Simulation summary

With HSE06, we obtain for Sb substituting for As in CuCo2As2O8 (P-1) (1 in 8) (remark: doubtful: it includes the strain energy of another functional's geometry) a ΔE_sub of 1.14 eV.

Calculations on a lead substitutional on gallium (PbGa) in InGa2AlAs4 (No. 121) (1 out of 10) with HSE06 (remark: doubtful: it includes the strain energy of another functional's geometry) yield a ΔE_sub of 1.94 eV.

Calculations on Sb substituting for Si (next to 6 Si) in GeSi7 (R-3m) (1 in 28) with optB88-vdW (remark: doubtful: it includes the strain energy of another functional's geometry) yield a ΔE_sub of 0.18 eV.

With vdW-DF3-opt2, we obtain for a chlorine substitutional on selenium (ClSe) in Ag2CdSnSe4 (No. 121) (1 out of 20) (remark: doubtful: it includes the strain energy of another functional's geometry) a ΔE_sub of -0.47 eV.

Calculations on a niobium substitutional on tantalum (NbTa) in Ti6TaSiC4 (No. 187) (1 out of 4) with PBEsol yield a ΔE_sub of 0.00 eV.

Calculations on a tellurium substitutional on iodine (TeI) in KICl2 (No. 166) (1 out of 7) with r²SCAN yield a ΔE_sub of 1.10 eV.

With optPBE-vdW, we obtain for a fluorine substitutional on nitrogen (F_N) (next to 6 Ta) in Ta2VN3 (No. 187) (1 out of 12) (remark: doubtful: it includes the strain energy of another functional's geometry) a ΔE_sub of 2.50 eV.

Calculations on Sc substituting for Ca (next to 12 Al, 3 Ba and 1 Ca) in BaCa3Al8 (P3m1) (1 in 9) with r²SCAN (remark: doubtful: it includes the strain energy of another functional's geometry) yield a ΔE_sub of 0.17 eV.

Calculations on Ag substituting for In in Rh7In (Fm-3m) (1 in 4) with r2SCAN+SOC (remark: doubtful: it includes the strain energy of another functional's geometry) yield a ΔE_sub of 1.89 eV.

Calculations on P substituting for Ge in GeSi12C (R3m) (1 in 4) with PET-MAD-S 1.6 (machine-learned potential) yield a ΔE_sub of -0.17 eV.

Calculations on a tellurium substitutional on selenium (TeSe) (next to 1 Se) in LaSe2 (No. 14) (1 out of 16) with r²SCAN yield a ΔE_sub of 0.58 eV.

Calculations on an aluminum substitutional on germanium (AlGe) (9-fold site) in Pd3Ni4Ge4 (No. 44) (1 out of 12) with HSE06 yield a ΔE_sub of -0.65 eV.

With HSE06, we obtain for V substituting for Zn (site 2 of 2) in Cd2ZnTe3 (P1) (1 in 4) (remark: doubtful: it includes the strain energy of another functional's geometry) a ΔE_sub of 0.00 eV.

Calculations on B substituting for Si (site 3 of 4) in SnSi7Ge8 (P-4m2) (1 in 14) with r²SCAN yield a ΔE_sub of 0.92 eV.

With PET-OMat-S (machine-learned potential), we obtain for a gallium substitutional on carbon (GaC) in Na2MgC2O6 (No. 148) (1 out of 8) a ΔE_sub of 2.42 eV.

With PET-OMat-S (machine-learned potential), we obtain for a zinc substitutional on gold (ZnAu) (8-fold site) in Sr3Au9Ag2 (No. 12) (1 out of 18) a ΔE_sub of -0.14 eV.

With r²SCAN, we obtain for a barium substitutional on potassium (BaK) (site 2 of 3) in RbK3Au2P2 (No. 6) (1 out of 12) (remark: doubtful) a ΔE_sub of 0.00 eV.

Calculations on a gallium substitutional on boron (GaB) (next to 3 P and 1 Sb) in B3P2Sb (No. 44) (1 out of 27) with HSE06 yield a ΔE_sub of 1.18 eV.

Calculations on a nickel substitutional on palladium (NiPd) in BaCa3Pd (No. 107) (1 out of 5) with PBEsol yield a ΔE_sub of 1.28 eV.

With r2SCAN+rVV10, we obtain for an iron substitutional on gallium (FeGa) in Mo4GaSe8 (No. 216) (1 out of 4) a ΔE_sub of 1.21 eV.

Calculations on a cadmium substitutional on aluminum (CdAl) (14-fold site) in Ru2PtAl3 (No. 65) (1 out of 12) with r²SCAN yield a ΔE_sub of 2.98 eV.

Calculations on an indium substitutional on tin (InSn) in NiCuSn2 (No. 164) (1 out of 18) with r²SCAN yield a ΔE_sub of 0.07 eV.

Calculations on P substituting for As in LaPtAs (P63/mmc) (1 in 12) with PET-MAD-S 1.6 (machine-learned potential) yield a ΔE_sub of -0.31 eV.

Calculations on a tin substitutional on antimony (SnSb) in Ga4GeSb2Se (No. 121) (1 out of 10) with MACE-MPA-0 (machine-learned potential) yield a ΔE_sub of 0.52 eV.

With r2SCAN+SOC, we obtain for Zn substituting for Ga (site 1 of 4) in Ga2AlNP2 (Cm) (1 in 12) a ΔE_sub of 0.65 eV.

Calculations on an iron substitutional on chromium (FeCr) in CrCu7 (No. 225) (1 out of 4) with r²SCAN yield a ΔE_sub of 0.26 eV.

With LDA, we obtain for a magnesium substitutional on palladium (MgPd) in PdNiGe (No. 129) (1 out of 8) (remark: doubtful: it includes the strain energy of another functional's geometry) a ΔE_sub of 1.15 eV.

Calculations on a ruthenium substitutional on silicon (RuSi) in beta-MoSi2 (1 out of 18) with PBEsol yield a ΔE_sub of 2.12 eV.

With PBEsol, we obtain for an iridium substitutional on cobalt (IrCo) in WCo (No. 194) (1 out of 18) a ΔE_sub of 0.04 eV.

Calculations on a selenium substitutional on phosphorus (SeP) in La8SbP3Te4 (No. 166) (1 out of 6) with vdW-DF (remark: doubtful: it includes the strain energy of another functional's geometry) yield a ΔE_sub of -0.55 eV.

With GAM, we obtain for Bi substituting for Se (site 1 of 6) in MgCd2Se3 (P1) (1 in 12) (remark: doubtful: it includes the strain energy of another functional's geometry) a ΔE_sub of 2.92 eV.

With PET-OMAD-S+D3(BJ) (machine-learned potential), we obtain for a tin substitutional on indium (SnIn) (site 3 of 3) in InAlSb2 (No. 6) (1 out of 12) a ΔE_sub of 0.13 eV.